Calculated properties

## zirconium pyrophosphate (ZrP2O7) (space group No. 58), (001) surface, 8.2-Å-thick slab
HSE06 results
calculated energy gap: 3.43 eV

## 2H-SnS2 (space group P-3m1), Bi substituting for Sn, 1 in 9
optB88-vdW results
remark: doubtful
total magnetization of the cell: 0.000 Bohr magnetons
maximum site-projected spin moment: 0.000 Bohr magnetons

## CaScSe2 (space group No. 123)
r2SCAN results
V/N: 22.9 Å3/atom

## Mg2La3Ag (space group No. 123)
r2SCAN results
cell parameter a: 3.940 Å
lattice parameter c: 11.65 Å